First-principles data

compound, case, functional, remark, stretched Ru-C bond length in the TS geometry (bond breaking) [Å], magnitude of the imaginary frequency at the transition state in the rigid-slab approximation [cm^-1], net QTAIM charge on the adsorbate in the transition state [e], ZPE correction to the forward barrier [eV]
reaction Ru(C2H5)Cp(CO)2* → RuCp(CO)2* + C2H5* on Ru(10-15) precovered with 8.9 CO per nm², surface cell area 1.69 nm², rev-vdW-DF2, "the barrier may be far too high, as the path may not begin at the reactant's lowest pose", 3.19, 166, -0.11, -0.09